Simulation summary

Within r2SCAN meta-GGA, Li2Cu2ZnTe3 (P63mc) is found to have a volume of 21.3 Å³ per atom.